First-principles data

compound	system	method	remark	result
La,V-codoped polar orthorhombic ZrO2 (Pca2₁) with 9.38% La and 9.38% V on the cation sites	0 GPa, Zr26La3V3O64 quasirandom supercell, single configuration, single domain, 1-axis on the long axis, 3-axis on the polarization vector as defined from cubic fluorite	DFT (PBEsol)	not checked against measurements; the polar phase is strongly distorted	piezoelectric strain coefficient d33,f of a laterally clamped film, along c -6.30 pm/V
polar orthorhombic (Pca21) HfO2 with Lu on 6.25% of the cation sites and compensating vacancies on 1.56% of the O sites	(001) film at -2% biaxial strain, one quasi-random Hf30Lu2O63 cell, single domain, axis 1 the long one and 3 along the polarization as counted from fluorite	r2SCAN meta-GGA	not checked against measurements	out-of-plane d33,f of a substrate-clamped film -1.36 pm/V
Ge,Ce-codoped polar orthorhombic Hf0.5Zr0.5O2 (Pca2₁) with 6.25% Ge and 6.25% Ce on the cation sites	0 GPa, Hf14Zr14Ge2Ce2O64 quasirandom supercell, single configuration, single domain, 1-axis on the long axis, 3-axis on the polarization vector as defined from cubic fluorite	DFT (PBEsol)	not checked against measurements	piezoelectric strain coefficient d33,f of a laterally clamped film, along c -4.96 pm/V
Sc,V-codoped polar orthorhombic Hf0.5Zr0.5O2 (Pca2₁) with 9.38% Sc and 9.38% V on the cation sites	0 GPa, Hf13Zr13Sc3V3O64 quasirandom supercell, single configuration, single domain, 1-axis on the long axis, 3-axis on the polarization vector as defined from cubic fluorite	r2SCAN meta-GGA	not checked against measurements; functionals disagree widely	piezoelectric strain coefficient d33,f of a laterally clamped film, along c -2.36 pm/V
w-Zn0.67Mg0.33O with 8.33% Sc and 4.17% compensating vacancies on the cation sublattice	zero stress, one Zn26Mg16Sc4O48 special quasirandom structure (SQS), single-domain	HSE06 hybrid DFT	the same calculation in r2SCAN+rVV10 missed its lab check; functionals disagree widely	piezoelectric strain coefficient d33,f of a laterally clamped film, along c 14.69 pm/V
La,V-codoped polar orthorhombic HfO2 (Pca2₁) with 6.25% La and 6.25% V on the cation sites	0 GPa, Hf28La2V2O64 quasirandom supercell, single configuration, single domain, 1-axis on the long axis, 3-axis on the polarization vector as defined from cubic fluorite	r2SCAN meta-GGA	not checked against measurements; functionals disagree widely	piezoelectric strain coefficient d33,f of a laterally clamped film, along c -2.32 pm/V
wurtzite ZnO alloyed with Ca at 25% of the cation sites	film orientation (0001), -2% biaxial strain, single quasi-random Zn36Ca12O48 supercell, mono-domain	r2SCAN meta-GGA	the same calculation in r2SCAN+rVV10 missed its lab check	out-of-plane d33,f of a substrate-clamped film 8.06 pm/V
aluminum- and titanium-doped Pca2_1 Hf0.5Zr0.5O2 with the two dopants on 6.25% and 3.12% of the cation sites respectively and 1.56% of the O sites vacant for charge compensation	0 GPa, Zr15Hf14Al2TiO63 quasirandom supercell, single configuration, single domain, 1-axis on the long axis, 3-axis on the polarization vector as defined from cubic fluorite	r²SCAN+rVV10	not checked against measurements	piezoelectric strain coefficient d33,f of a laterally clamped film, along c -4.55 pm/V